Simulation summary

DD-PBE0 + transition-state theory with r2SCAN prefactors predicts that H interstitial in amorphous In-Ga-Zn-O (In:Ga:Zn = 1:2:1) (sample #6, 171 atoms) (remark: a learned potential made the glass; the activation energy is too high, to judge by measurements) has a base-10 logarithm of the defect diffusivity in cm²/s at 300 °C, Fermi energy at the conduction band edge, with trapping at charge -1 of -12.6 and a base-10 logarithm of the defect diffusivity in cm²/s at 400 °C, Fermi energy at the conduction band edge, with trapping at charge -1 of -11.0.